Simulation summary

Q: What does DD-PBE0 on HSE06 geometries give for the Sc_Hf–Ta_Hf pair in HfZrO4 [Pc] (polar orthorhombic phase, Hf and Zr in alternate (001) planes, charge +1, spin 1/2, about C1 symmetry, nucleus: O with 1 Sc at 2.16 Å, 1 Hf at 2.25 Å and 1 Zr at 2.27 Å, with the most spin)?
A: The isotropic ¹⁷O hyperfine coupling a is -41.8 MHz, the axial ¹⁷O hyperfine coupling b (A∥ = a + 2b) is -117 MHz, the quadrupole coupling eQVzz/h of ¹⁷O is -13.4 MHz and the net spin on the atom (in its Voronoi cell) is 0.782 electrons.

Q: What does RPBE give for an ordered alloy with Co on 1 of 8 Ti sites in TiN [Fm-3m] (neutral Ti7CoN8 cell of symmetry Fm-3m, in tension along [100], other stresses relaxed)?
A: The true tensile stress (at 1% tensile strain) is 4.06 GPa, the true tensile stress (at 2.5% tensile strain) is 9.35 GPa, the true tensile stress (at 5% tensile strain) is 16.3 GPa, the true tensile stress (at 7.5% tensile strain) is 21.3 GPa, the true tensile stress (at 10% tensile strain) is 24.3 GPa and the true tensile stress (at 12.5% tensile strain) is 25.8 GPa.

Task: estimate the r2SCAN meta-GGA result for Ge on Al's site next to Ti on Al's site in wurtzite AlN [P63mc] (charge -2, atom: Ti with 4 N at 1.89 to 2.33 Å and 1 Ge at 2.40 Å, part of the defect).
Answer: Bader charge of Ti (ground state) 1.59 e

Q: What does LAK on r2SCAN geometries give for a Zn atom (bonded to 5 O; to 6 O without the defect; 3.51 Å from the defect) at an O vacancy holding one H (charge -1; as H on metal; the missing O was bonded to 3 Ga; nearest metals Ga at 1.7 Å, Ga at 1.8 Å, Ga at 2.2 Å, Zn at 2.9 Å and Ga at 3.1 Å) in gallium zinc oxide (amorphous, 2 Ga per 1 Zn) (remark: such values missed their lab check; a learned potential made the glass; metals trap two of the electrons)?
A: The quadrupole coupling C_Q of ⁶⁷Zn is 23.4 MHz.

Q: What does r2SCAN+rVV10//rev-vdW-DF2 give for the reaction TiCpCl3* + H* → TiCpCl2* + HCl* on Si-terminated C54-TiSi2(111) precovered with 13.9 H per nm² (in-plane cell area 1.36 nm²) (remark: the same calculation in rev-vdW-DF2 missed its lab check on clean surfaces' barriers; the surface itself rearranges; may include a further rebuilding of the surface)?
A: The activation barrier from the separately adsorbed reactants is 1.56 eV.

Task: estimate the r2SCAN+rVV10 result for the band of the antisymmetric Si-C stretch of CH3 bonded to Si (mixed with the skeletal bend at Si bonded to two C, Cl and O; one mode per cell) at the reacting site after the step O-H* + SiMe3Cl → O-SiMe2Cl* + CH4 on a-SiO2 surface at a coverage of 4.1 OH/nm² (in-plane cell area of 1.5 nm²) (remark: one small patch, and a learned potential made the glass; the product may have lower forms).
Answer: mean length of the stretching bonds 1.841 Å, Cartesian force constant between the bond's two atoms (along the bond) 16.5 eV/Å² and share of the named motion in the band 63 %

Task: estimate the harmonic transition-state theory on RPBE//rev-vdW-DF2 result for HCHO(ads) → HCO(ads) + H(ads) on Ir(111) at a PF3 precoverage of 2.9 nm⁻² (in-plane cell area 1.03 nm²) (remark: any barrier to entering the layer is left out; the saddle is mainly another motion than the bond's breaking).
Answer: log10 of the reaction probability per collision from the gas (300 °C, if the layer doesn't block it) -3.8

Task: estimate the RPBE//r2SCAN+rVV10 result for the reaction SiCl2(g) + CH3* → CH2(SiHCl2)* (insertion in a surface bond) at a surface Si atom on otherwise H-covered 3C-SiC(001)-2×1 (H* on an Si next to the site, 1.52 nm² cell) (remark: not checked against measurements).
Answer: adsorption energy before reaction (negative if bound) 0.25 eV and reaction energy (from the separated reactants to the product) -0.98 eV

Q: What does LAK on r2SCAN geometries give for an In atom (bonded to 5 O; 3.95 Å from the defect) at an O vacancy holding two H (charge 0; as two H on metals; the missing O was bonded to 1 In, 1 Ga and 1 Zn; nearest metals Ga at 1.7 Å, Zn at 2.1 Å, In at 2.2 Å, Zn at 3.4 Å and Ga at 3.5 Å) in amorphous phase of In-Ga-Zn-O with 2:1:2 cation stoichiometry (remark: such values missed their lab check, which had only other elements; a learned potential made the glass)?
A: The quadrupole coupling C_Q of ¹¹⁵In is 300 MHz.

Task: estimate the r2SCAN-D4/SMD//B3LYP-D4 result for the aqueous cleavage of the Zn-O bond of Zn(OH)(H2O)2-OIn(OH)2(H2O) (a cluster model of an oxide of In, Ga, Zn or Sn, such as IGZO or ITO) by H3PO4 (3 further explicit waters, etchant at 1 mol/L, a path on which the metal first binds the new group) (remark: this method missed its lab check; includes the metal's uptake of water; the metal may hold too few waters; forms with a further bridge, which can be much lower, were left out).
Answer: Gibbs energy of the reactant complex relative to the separated reactants (25 °C) -83.9 kJ/mol, Gibbs energy of the first transition state relative to the separated reactants (Zn-O forms, 25 °C) -74.4 kJ/mol, Gibbs energy of the intermediate relative to the separated reactants (with the bond whole and a new group other than water on the metal, 25 °C) -94.9 kJ/mol and Gibbs energy of the second transition state relative to the separated reactants (Zn-O breaks and H transfer, 25 °C) -65.1 kJ/mol

Q: What does PBEsol at r2SCAN's lattice give for the Ti_Hf–H_i pair in monoclinic HfO2 (charge 0, C1 symmetry, local vibrational mode: the highest of 3, mainly a stretch of O-H) (remark: rough, as the stretch pulls hard on its neighbours)?
A: The harmonic wavenumber is 3013 cm-1.

Task: estimate the rev-vdW-DF2 result for the reaction Pt(CH3)2(CO)2(g) + 2 (CH3)2NNH2(g) → Pt(s) + 2 CH3NCH2(g) + 2 HCN(g) + 2 CO(g) + 5 H2(g) (remark: this method missed its lab check, putting depositions too far uphill).
Answer: electronic reaction energy 5.07 eV, reaction free energy with each gas at 1 bar (200 °C) -1.39 eV, reaction free energy with each gas at 1 bar (300 °C) -2.46 eV and reaction free energy with each gas at 1 bar (400 °C) -3.53 eV

Q: What does r2SCAN with a full core hole give for an O atom (of a hydroxyl; neighbours Ga at 1.85 Å (which has 4 O), In at 2.12 Å (6 O); H at 1.019 Å; 1.02 Å from the defect) at interstitial H (charge +1; as a hydroxyl; nearest metals Ga at 2.4 Å, Ga at 2.5 Å, In at 2.5 Å, Ga at 2.7 Å and Ga at 3.3 Å) in amorphous In-Ga oxide (In:Ga = 1:5) (1 eV broadening, energy scale calibrated to ZnO's measured peak) (remark: such values missed their lab check; a learned potential made the glass)?
A: The onset of the O K-edge absorption (where the cross-section reaches 0.25 Mb) is 533.31 eV, the centroid of the O K-edge absorption (over 528 to 548 eV) is 539.75 eV, the peak energy of the O K-edge absorption (1st of 3 peaks) is 534.8 eV, the peak energy of the O K-edge absorption (2nd of 3 peaks) is 539.7 eV and the peak energy of the O K-edge absorption (3rd of 3 peaks) is 544.9 eV.

Task: estimate the RPBE on r2SCAN geometries result for Sc diffusion via vacancies in cubic HfC [Fm-3m] (Hf-site substitutional–vacancy pair, vacancy also on the Hf site) (remark: not checked against measurements; a lower path may be missing; activation energies built on it missed their lab check).
Answer: migration barrier (in all three dimensions) 5.31 eV and top of the highest hop in which the guest moves (above the lowest guest-vacancy pair) 5.22 eV

Q: What does r2SCAN+rVV10 give for Pb adatom on a free-standing 1T-ZrS2 monolayer containing a single top-layer S vacancy (as adsorbed, bottom-side approach)?
A: The Bader charge of Pb is 1.04 e, the shortest Pb-S distance is 2.69 Å and the shortest Pb-Zr distance is 3.34 Å.

Task: estimate the HSE06 on r2SCAN geometries result for an O atom (neighbours Ga at 1.87 Å (which has 4 O), Zn at 1.91 Å (4 O), Zn at 2.02 Å (5 O); 2.56 Å from the defect) at an O vacancy with one H 2.5 Å away (charge -1; as H on metal; the missing O was bonded to 1 Ga and 3 Zn; the metals nearest to the vacant site are Ga at 1.6 Å, Zn at 1.6 Å, Zn at 1.7 Å, Zn at 2.5 Å and Ga at 3.2 Å) in gallium zinc oxide (amorphous, 1 Ga per 5 Zn) (remark: such values missed their lab check; a learned potential made the glass; metals trap two of the electrons, and in HSE06 such forms are almost never as stable as charge +1).
Answer: quadrupole coupling C_Q of ¹⁷O 5.62 MHz and field-gradient asymmetry η 0.57

Task: estimate the ωB97M-V/SMD//B3LYP-D4 result for the fourth intermediate in the aqueous cleavage of the Si-N bond of Si(NH2)3-N(CH3)SiH3 (a cluster model of SiCN) by HF with H3O⁺ (3 further explicit waters, etchant at 1 mol/L, its parts already together, associative path; at this point: adduct).
Answer: Si-N Wiberg bond order (bond to the leaving group) 0.66 and intrinsic atomic orbital charge on the leaving N -1.02 e

Task: estimate the LAK on r2SCAN geometries result for a Ga atom (neighbours O at 1.89, 1.90, 1.94, 1.98 and 2.08 Å; nearest metal Zn at 3.20 Å; 2.57 Å from the defect) at interstitial H (charge +1; as a hydroxyl; nearest metals Zn at 2.3 Å, Ga at 2.4 Å, Zn at 2.5 Å, Ga at 2.6 Å and Zn at 3.1 Å) in amorphous phase of In-Ga-Zn-O with 1:1:4 cation stoichiometry (remark: such values missed their lab check; a learned potential made the glass; includes a lasting rearrangement of the glass; the sign means little, as η is near 1).
Answer: quadrupole coupling C_Q of ⁷¹Ga -7.7 MHz and field-gradient asymmetry η 0.91

Q: What does ωB97M-V/SMD//B3LYP-D4 give for Si–C scission (cluster: Si(OSiH3)2(OH)-CH3, model for: low-k OSG, etchant: aq. NH2O⁻) (associative attack at 1 molar etchant, with 3 more water molecules included explicitly) (remark: this method missed its lab check)?
A: The electronic energy of the reactant complex relative to the separated reactants is -85.5 kJ/mol, the electronic energy of the first transition state relative to the separated reactants (2 Si-O bonds form and H transfer) is 26.8 kJ/mol, the electronic energy of the intermediate relative to the separated reactants (adduct) is -23.6 kJ/mol, the electronic energy of the second transition state relative to the separated reactants (Si-C breaks and H transfer) is 52.5 kJ/mol and the electronic energy of the product complex relative to the separated reactants is -154.9 kJ/mol.

Task: estimate the r2SCAN meta-GGA result for an N vacancy with added H and F near the interface of Al2O3 on GaN(0001) (depth 1.5 Å in the GaN, Ga-polar (0001) face against Al2O3, interface 1) (remark: one site in one model; the defect moves or rebonds away from this site; includes a wider rearrangement of the stack; not checked against measurements).
Answer: binding energy (positive if bound) relative to a free H atom and a free F atom (charge +1 before and after) 6.16 eV and binding energy (positive if bound) relative to a free H atom and a free F atom (Fermi level at the CBM of GaN) 6.51 eV

Task: estimate the RPBE//rev-vdW-DF2 result for RuCl2(CO)3 adsorbed on Al/Ru-terminated RuAl(110) (remark: the same calculation in rev-vdW-DF2 missed its lab check on binding energies).
Answer: harmonic free energy of adsorption at 10 Pa (200 °C) -1.20 eV, harmonic free energy of adsorption at 10 Pa (300 °C) -0.88 eV and harmonic free energy of adsorption at 10 Pa (400 °C) -0.57 eV

Task: estimate the RPBE ΔSCF on r2SCAN+rVV10 geometries result for an N atom (in C16H41HfN4, which has no bond to the surface; bonded to 2 C and Hf; one of 3 alike) of reacted Hf(NEt2)4 (turned into C16H41HfN4 (with H from the slab, with no bond to the surface)) on H-covered Ru(0001) (θ = 1 ML, fcc sites) (adsorbate coverage of 0.63 per nm²) (remark: not checked against measurements; other products may be lower; the hole is probably overscreened in this small cell).
Answer: core-level N 1s binding-energy shift (relative to N bonded to 2 C and Hf in gaseous Hf(NEt2)4, after adding the adsorbate-free surface's work function) 0.99 eV

Task: estimate the r2SCAN meta-GGA result for La/Nb co-substituted Pca2₁ ZrO2 (La on 6.25% of cation sites, Nb on 6.25% of cation sites) (Zr28La2Nb2O64 SQS (one configuration), (001) film strained biaxially by 0%, collective polarization reversal, o-t-o path) (remark: not checked against measurements).
Answer: switching barrier 23.5 meV per formula unit, energy of the reversed state relative to the start, with the dopants left in place -6.1 meV per formula unit and spontaneous polarization (half the charge switched along c) 48.4 μC/cm²

Task: estimate the r2SCAN on r2SCAN+rVV10 geometries result for a surface Zn atom (bonded to 3 O, and to S of the adsorbate; 0.2 Å above the adsorbate-free surface's top heavy atom) beside reacted EtSH (split into C2H5S (on Zn) and H (on O)) on bare wurtzite ZnO(10-10) (coverage 0.75 per nm²) (remark: other products may be lower).
Answer: Bader charge of Zn (ground state) 1.16 e and Bader charge of Zn (with the core hole, counting its charge) 1.71 e

Task: estimate the rev-vdW-DF2//r2SCAN+rVV10 result for the reaction H2O(g) → O(surface) + H2(g) on (100) surface of Si0.5Ge0.5, reconstructed p(2×2) with buckled dimers and initially bare, after adsorbing 0.8 O per square nanometre (surface area of 1.23 nm² per cell) (remark: r2SCAN+rVV10 missed its lab check on metals; a rebuilt layer, which a real surface needn't reach; one random arrangement of the alloy).
Answer: mean reaction energy (from zero up to this coverage) -1.24 eV

Task: estimate the binary-encounter-Bethe (BEB) theory on Hartree-Fock orbitals with an ωB97M-V threshold result for gaseous BMe3(NHMe2) (name: (dimethylamine)trimethylboron) (remark: not checked against measurements).
Answer: total electron-impact ionization cross section at 70 eV 19.4 Å², total electron-impact ionization cross section at 100 eV 18.9 Å², total electron-impact ionization cross section at 200 eV 14.9 Å², total electron-impact ionization cross section at 500 eV 8.65 Å² and total electron-impact ionization cross section at 1000 eV 5.23 Å²

Q: What does PBE0-D3(BJ)/SMD//B3LYP-D4 with 12 explicit outer waters give for [Pd(H2O)4]²⁺ + I⁻ = [PdI(H2O)3]⁺ + H2O in aqueous solution (remark: the same calculation in ωB97M-V/SMD missed its lab check; the method's mean absolute error on like measurements is 3.3 log units; a structure keeps a stray imaginary mode)?
A: The log10 of the binding constant at 25 °C is 7.9.

Q: What does PBEsol on HSE06 geometries give for the Be_Ga–Mg_Ga pair in beta-Ga2O3 (charge -1, spin 1/2, on the Ga site with 4 O at a mean 1.84 Å and the Ga site with 6 O at a mean 2.00 Å, about C1 symmetry, nucleus: Ga with 4 O at 1.83 to 1.86 Å, 3.36 Å from the atom with the most spin)?
A: The quadrupole coupling eQVzz/h of ⁶⁹Ga is -17.0 MHz and the net spin on the atom (in its Voronoi cell) is -0.001 electrons.

Task: estimate the HISS result for V_O + N near the HfO2/GaN(0001) interface (GaN(0001)/a-HfO2, Ga face, interface 1, distance 0.8 Å into a-HfO2) (remark: one site in one model; not checked against measurements).
Answer: binding energy (positive if bound) relative to a free N atom (charge -1 before and after) 8.59 eV

Q: What does LAK on r2SCAN geometries give for an O atom (bonded to 1 Ga and 3 Zn; 3.90 Å from the defect) at an O vacancy (charge 0; the missing O was bonded to 1 Ga and 3 Zn; nearest metals Ga at 1.4 Å, Zn at 1.7 Å, Zn at 1.8 Å, Zn at 2.5 Å and Zn at 3.5 Å) in amorphous phase of In-Ga-Zn-O with 1:3:6 cation stoichiometry (remark: such values missed their lab check; a learned potential made the glass; the sign means little, as η is near 1)?
A: The quadrupole coupling C_Q of ¹⁷O is -2.69 MHz.

Q: What does r2SCAN+rVV10//rev-vdW-DF2 give for MoOCl3(ads) → MoCl3(ads) + O(ads) on Mo(110) at a CH3 precoverage of 7.1 nm⁻² (in-plane cell area 1.12 nm²) (remark: the same calculation in rev-vdW-DF2 missed its lab check on clean surfaces' barriers; the layer rearranges into a higher form than its reference, and a lower one may exist; the saddle has no imaginary mode on a rigid slab; further bonds break past the saddle)?
A: The activation barrier from the adsorbed reactant is 0.53 eV.

Q: What does LAK + defect scattering theory give for one excess C atom in cubic CoSi2 [Fm-3m] (in a Co site, the original Co pushed off it) (remark: not checked against measurements; less reliable, as a host atom has left its site; another form may be the real one; probably only metastable against splitting into two defects)?
A: The residual resistivity in the dilute limit is 21.1 μΩ cm per at.%.